When PbSi3C2Ge2 (P3m1) is calculated with LDA, the average DOS within approximately ±0.2 eV of the Fermi level is 0.189 states/eV per atom.